Formula, Space group, Case, Method, Result
Rh₃W, P6₃/mmc, "Mo(W), on 1 of 6 sublattice sites", HSE06, substitution energy E_sub 0.19 eV
(0 0 1)-oriented Ti₃Sc surface, Cmcm, 7.0-Å-thick slab, r2SCAN, DOS within ~0.2 eV of E_F 1.729 states/eV per atom